| Compound | Symmetry | Case | Theory | Average DOS within approximately ±0.2 eV of the Fermi level [states/eV per atom] |
|---|---|---|---|---|
| Y3Au2Ag | P4/mmm, #123 | - | HISS+SOC | 0.468 |
| Hf2SiP3 | P-4m2, #115 | - | DFT-LDA | 0.259 |
| HfMoSe2Te2 | P-6m2, #187 | on the lattice of TiMoSe2Te2 | r2SCAN+rVV10 | 0.426 |
| Pd4Ag3 | I4/mmm, #139 | on the lattice of Au4Ag3 | HSE | 0.447 |